Crystal & Symmetry & Method & Result \\
\hline
thortveitite (Sc2Si2O7) & - & r2SCAN meta-GGA & Sc a-axis RMS displacement at 298 K 0.063 Å; r.m.s. amplitude of vibration of scandium parallel to the b axis at 298 K 0.061 Å; rms vibrational amplitude of scandium in the c direction at 298 K 0.068 Å; Si a-axis RMS displacement at 298 K 0.059 Å; r.m.s. amplitude of vibration of silicon parallel to the b axis at 298 K 0.065 Å; rms vibrational amplitude of silicon in the c direction at 298 K 0.057 Å \\
Fe(H2PO2)3 & R-3 & r2SCAN+rVV10 & rms vibrational amplitude of iron in the c direction at 298 K 0.074 Å; rms displacement of Fe perpendicular to c at 298 K 0.115 Å; rms vibrational amplitude of hydrogen in the c direction at 298 K 0.186 Å; rms displacement of H perpendicular to c at 298 K 0.175 Å; rms vibrational amplitude of phosphorus in the c direction at 298 K 0.093 Å; rms displacement of P perpendicular to c at 298 K 0.109 Å \\
cesium magnesium hydride (Cs2MgH4) & I4/mmm & r2SCAN meta-GGA & rms vibrational amplitude of cesium in the c direction at 298 K 0.139 Å; rms displacement of Cs perpendicular to c at 298 K 0.136 Å; rms vibrational amplitude of magnesium in the c direction at 298 K 0.120 Å; rms displacement of Mg perpendicular to c at 298 K 0.130 Å; rms vibrational amplitude of hydrogen in the c direction at 298 K 0.177 Å; rms displacement of H perpendicular to c at 298 K 0.181 Å \\
BaCo(SO4)2 & P-1 & r2SCAN+U & Ba a-axis RMS displacement at 298 K 0.129 Å; r.m.s. amplitude of vibration of barium parallel to the b axis at 298 K 0.133 Å; rms vibrational amplitude of barium in the c direction at 298 K 0.096 Å; Co a-axis RMS displacement at 298 K 0.106 Å; r.m.s. amplitude of vibration of cobalt parallel to the b axis at 298 K 0.098 Å; rms vibrational amplitude of cobalt in the c direction at 298 K 0.093 Å \\
Zr2TiPd4Sb4 & I-42m & r2SCAN meta-GGA & rms vibrational amplitude of antimony in the c direction at 298 K 0.078 Å; rms displacement of Sb perpendicular to c at 298 K 0.077 Å \\
PN2H & P212121 & r2SCAN meta-GGA & H a-axis RMS displacement at 298 K 0.113 Å; r.m.s. amplitude of vibration of hydrogen parallel to the b axis at 298 K 0.179 Å; rms vibrational amplitude of hydrogen in the c direction at 298 K 0.185 Å \\
manganese aluminum chromium sulfide (Mn2AlCr3S8) & R-3m & r2SCAN meta-GGA & rms vibrational amplitude of manganese in the c direction at 298 K 0.089 Å; rms displacement of Mn perpendicular to c at 298 K 0.089 Å; rms vibrational amplitude of aluminum in the c direction at 298 K 0.080 Å; rms displacement of Al perpendicular to c at 298 K 0.090 Å; rms vibrational amplitude of chromium in the c direction at 298 K 0.076 Å; rms displacement of Cr perpendicular to c at 298 K 0.076 Å \\
LiAlCl4 & P21/c & r2SCAN meta-GGA & Li a-axis RMS displacement at 298 K 0.198 Å; r.m.s. amplitude of vibration of lithium parallel to the b axis at 298 K 0.245 Å; rms vibrational amplitude of lithium in the c direction at 298 K 0.218 Å; Al a-axis RMS displacement at 298 K 0.142 Å; r.m.s. amplitude of vibration of aluminum parallel to the b axis at 298 K 0.181 Å; rms vibrational amplitude of aluminum in the c direction at 298 K 0.156 Å \\